DFT results

amorphous Si3N4 with 4.3×10¹⁴ cm⁻² NH2 and 4.3×10¹⁴ cm⁻² NH, reaction Ru(tmm)(CO)3 → Ru(tmm)(CO)2* + CO (Ru(tmm)(CO)3 = tricarbonyl(trimethylenemethane)ruthenium) at a full inhibitor layer of butylamine (bound by BuNH2 → C4H11N*; 1.7 per nm²), less one molecule per cell,, 1.16 nm² cell, gas at 10 Pa by transition-state theory on r2SCAN+rVV10 (remark: not checked against measurements; a lower path may exist; an unconfirmed saddle; its edge-sharing tetrahedra may be unusually reactive; one patch of a glass that a learned potential made; other bonds change too; the slab has a lower form; the top may be a constrained point on the way into the layer; with estimated vibrations) -> log10 of net reaction events per site per second at 150 °C, disregarding competing reactions -11.3, log10 of net reaction events per site per second at 250 °C, disregarding competing reactions -9.2, log10 of net reaction events per site per second at 350 °C, disregarding competing reactions -7.7
OH-terminated amorphous HfO2 (6.7 OH nm⁻²), reaction O-H* + butanal → O-(butanal·H)*, 1.19 nm² cell, gas at 10 Pa by transition-state theory on rev-vdW-DF2//r2SCAN+rVV10 (remark: this method missed its lab check on sticking probabilities; includes a surface proton's move; one patch of a glass that a learned potential made; other bonds change too; the product can fall back, so it assumes a further step that takes 1 s; with estimated vibrations) -> log10 of net reaction events per site per second at 150 °C, disregarding competing reactions -7.9, log10 of net reaction events per site per second at 250 °C, disregarding competing reactions -9.0, log10 of net reaction events per site per second at 350 °C, disregarding competing reactions -9.7, log10 of net reaction events per site per second at 450 °C, disregarding competing reactions -10.2
OH-terminated amorphous SiO2 (4.1 OH nm⁻²), reaction O-H* + HfCpCl3 → O-HfCl3* + CpH (HfCpCl3 = trichloro(cyclopentadienyl)hafnium) at a full inhibitor layer of acetic acid (bound by AcOH + OH* → C2H3O2* + H2O; 3.4 per nm²), less one molecule per cell,, 1.45 nm² cell, gas at 10 Pa by transition-state theory on ωB97M-V//r2SCAN+rVV10 (remark: not checked against measurements; one patch of a glass that a learned potential made; the slab has a lower form; with estimated vibrations) -> log10 of net reaction events per site per second at 150 °C, disregarding competing reactions -8.7, log10 of net reaction events per site per second at 250 °C, disregarding competing reactions -7.5, log10 of net reaction events per site per second at 350 °C, disregarding competing reactions -6.7
Ru (0001), bare, reaction Ru(tmm)(CO)3 → Ru(tmm)(CO)2* + CO* (Ru(tmm)(CO)3 = tricarbonyl(trimethylenemethane)ruthenium) at a full inhibitor layer of CF3COOH (bound by CF3COOH → C2O2F3* + ½ H2; 6.3 per nm²), 1.57 nm² cell, gas at 10 Pa by transition-state theory on rev-vdW-DF2//r2SCAN+rVV10 (remark: not checked against measurements; a structure isn't fully relaxed; a surface atom is drawn up, over an unknown barrier; from a constrained structure, not a true saddle; its electronic state is in doubt; other bonds change too; the final products' energy is unknown; the inhibitors move aside, over an unknown barrier; the top may be a constrained point on the way into the layer; with estimated vibrations) -> log10 of net reaction events per site per second at 150 °C, disregarding competing reactions -71.9, log10 of net reaction events per site per second at 250 °C, disregarding competing reactions -58.4, log10 of net reaction events per site per second at 350 °C, disregarding competing reactions -49.2
Mo (110), bare, reaction Mo(PhEt)2 → C16H19Mo* + H* (by C-H scission; Mo(PhEt)2 = bis(ethylbenzene)molybdenum) at a full inhibitor layer of bis(dimethylamino)dimethylsilane (bound by SiMe2(NMe2)2 → SiC6H17N2* + ½ H2; 2.0 per nm²), 1.54 nm² cell, gas at 10 Pa by transition-state theory on optB88-vdW//r2SCAN+rVV10 (remark: not checked against measurements; a structure isn't fully relaxed; assumes that the H is carried off; the inhibitors move aside, over an unknown barrier; with estimated vibrations) -> log10 of net reaction events per site per second at 150 °C, disregarding competing reactions -5.0, log10 of net reaction events per site per second at 250 °C, disregarding competing reactions -4.5, log10 of net reaction events per site per second at 350 °C, disregarding competing reactions -4.1
clean TiN (100) facet, reaction [C4H9S]* + MoF6 → F* + [C4H9S]MoF5 at a full inhibitor layer of butanethiol (bound by BuSH → C4H9S* + ½ H2; 5.6 per nm²), less one molecule per cell,, 1.78 nm² cell, gas at 10 Pa by transition-state theory on rev-vdW-DF2//r2SCAN+rVV10 (remark: not checked against measurements; from a constrained structure, not a true saddle; the adsorbed precursor is ionized, so this holds only at about one per cell; the products lie above the transition state; the reference layer relaxed to a lower form; the top may be a constrained point on the way into the layer; with estimated vibrations) -> log10 of net reaction events per site per second at 250 °C, disregarding competing reactions -5.0, log10 of net reaction events per site per second at 400 °C, disregarding competing reactions 0.7, log10 of net reaction events per site per second at 550 °C, disregarding competing reactions 3.7
W (110), bare, reaction Zr(NMe2)4 → Zr(NMe2)3* + NMe2* (Zr(NMe2)4 = tetrakis(dimethylamido)zirconium) at a full inhibitor layer of acetic acid (bound by AcOH → C2H3O2* + ½ H2; 7.4 per nm²), less one molecule per cell,, 1.48 nm² cell, gas at 10 Pa by transition-state theory on r2SCAN+rVV10 (remark: not checked against measurements; a higher saddle may lie on the way; from a constrained structure, not a true saddle; the inhibitors move aside, over an unknown barrier; the product can fall back, so it assumes a further step that takes 1 s; with estimated vibrations) -> log10 of net reaction events per site per second at 150 °C, disregarding competing reactions -33.7, log10 of net reaction events per site per second at 250 °C, disregarding competing reactions -29.0, log10 of net reaction events per site per second at 350 °C, disregarding competing reactions -27.5
OH-terminated amorphous Al2O3 (7.2 OH nm⁻²), reaction [C4H4N]* + MoCl5 → Cl* + [C4H4N]MoCl4 at a full inhibitor layer of pyrrole (bound by pyrrole + OH* → C4H4N* + H2O; 2.7 per nm²), 1.11 nm² cell, gas at 10 Pa by transition-state theory on HSE06-D3(BJ)//r2SCAN+rVV10 (remark: not checked against measurements; from a constrained structure, not a true saddle; its electronic state is in doubt; one patch of a glass that a learned potential made; the slab has a lower form; with estimated vibrations) -> log10 of net reaction events per site per second at 250 °C, disregarding competing reactions -8.2, log10 of net reaction events per site per second at 400 °C, disregarding competing reactions -6.5, log10 of net reaction events per site per second at 550 °C, disregarding competing reactions -5.7